Calculations on niobium on the titanium site (Nb_{Ti}) in TiMoMn₄ (No. 216) (sublattice concentration 1/4) with r2SCAN yield a substitution energy of 0.34 eV.

With AM05, we obtain for antimony on the germanium site (Sb_{Ge}) in CaAu₂Ge₂ (No. 139) (sublattice concentration 1/10) (remark: doubtful: it includes the strain energy of another functional's geometry) a substitution energy of 0.20 eV.